First-principles data

According to SevenNet-l3i5 (machine-learned potential), Ge₇Si₃ [Imm2] has a formation energy per atom of 0.00 eV/atom.